DFT results

Formula & System & Functional & B-Ge distance [Å] & B-Cl distance (center to ligand) [Å] & Cl-B-Cl angle [degrees] & Smallest Cl-B-Ge angle [degrees] & Largest Cl-B-Ge angle [degrees] \\
\hline
gaseous B(GeH3)Cl2 & name: dichloro(germyl)borane & ωB97X-D3(BJ) & 2.062 & 1.744 & 119 & 120 & 121 \\